Sc2Rh5GeB2 (P4/mbm, tetragonal); r²SCAN; real permittivity ε′ at 633 nm 7.0; imaginary permittivity ε″ at 633 nm 19
Ac2MnNpO8 (P-1, triclinic); r²SCAN; E_above_hull 150 meV/atom; cohesion energy 6.09 eV per atom; ρ_calc 7.89 g/cm³; E_form (SOC) -2.997 eV per atom